Calculations on a (10-10)-oriented surface of RhMn5 (No. 189) (7.5 Å film) with PBEsol (remark: doubtful) yield a magnetic moment of 1.07 μB/atom.
With HSE06, we obtain for ZnCs2F5 (No. 123) a density of states within about 0.4 eV of the Fermi level of 0.423 states/eV per atom.
Calculations on Pt substituting for Mg in Mg2Si (Fm-3m) (1 in 16) with SCAN+rVV10 yield a computed gap between filled and empty levels of 0.000 eV.
Calculations on Al2Ta3 (No. 127) with r2SCAN yield a computed band gap of 0.00 eV.
Calculations on a (110)-oriented surface of MoWNbTa (No. 99) (9.0 Å film) with r2SCAN yield a mean distance to the nearest neighbour of 2.730 Å, a distance between the film's outermost nuclei of 6.776 Å and a shortest distance between two atoms of 2.719 Å.
Calculations on Ga-site Cd (Cd_{Ga}) in Ga2Au (No. 139) (under -1% of biaxial strain in the (001) plane, 1 in 16) with r2SCAN+D3(BJ) (remark: doubtful: it includes the strain energy of another functional's geometry) yield a substitution energy of 0.31 eV.
With PBEsol, we obtain for a neutral In-on-Au antisite in Ba2AuInO4 (P4/mmm) (32-atom cell, from the pure elements) a formation energy of 0.73 eV.
Calculations on Mg4ZnCdO6 (Pm) with SevenNet-l3i5+D3(BJ) (machine-learned potential) yield a formation energy of -2.25 eV/atom.